crystal & system & method & remark & result \\
\hline
SiCl$_3$I → SiCl$_3$ + I (gas phase) & - & PBE0-D3(BJ)//ωB97X-D3(BJ) & not checked against measurements & bond dissociation energy D_0 3.05 eV \\
dissociation of adsorbed BH$_2$OC(CH$_3$)(CHC(CH$_3$)(O)) into acac* and BH$_2$* on Co(0001) & acac: acetylacetonate & rev-vdW-DF2 & - & d$_{TS}$(B-O), breaking bond 2.02 angstrom; magnitude of the imaginary frequency at the transition state in the rigid-slab approximation 281 cm^-1; net adsorbate charge at the transition state from Bader analysis -1.22 e; zero-point energy contribution to the forward activation barrier -0.04 eV \\